HSE06 run on an O vacancy near the interface of amorphous La2O3 on amorphous HfO2, 5.8 Å into the amorphous La2O3 from interface 2, at a site bonded to 4 La (remark: one site in one model; includes a wider rearrangement of the stack; not converged with the cell's size; a lower structure may be missing; this method missed its lab check; includes rebonding) finished: vertical charge transition level above the VBM of amorphous La2O3 (charge +2 → +1) = 4.32 eV, relaxation energy after the vertical transition from charge +2 to +1 = 0.99 eV, vertical charge transition level above the VBM of amorphous La2O3 (charge +1 → +2) = 2.31 eV, relaxation energy after the vertical transition from charge +1 to +2 = 1.03 eV, 1D configuration coordinate offset ΔQ, charge states +2/+1 = 10.6 amu^½ Å
HSE06 run on interstitial-type H defect near the boundary of non-crystalline La2O3 on non-crystalline SiO2, interface 1, depth 4.0 Å into a-La2O3, CN(La) = 1 and CN(O) = 1 for charge +1, CN(La) = 3 for charge -1 (remark: one site in one model; a metastable level; includes a wider rearrangement of the stack; the H stays a proton, with its electrons on the stack's own atoms; a charge may be bound only by the small cell; this method missed its lab check; includes rebonding) finished: vertical charge transition level above the VBM of amorphous La2O3 (charge -1 → 0) = -0.09 eV, relaxation energy after the vertical transition from charge -1 to 0 = 2.69 eV, 1D configuration coordinate offset ΔQ, charge states 0/-1 = 14.7 amu^½ Å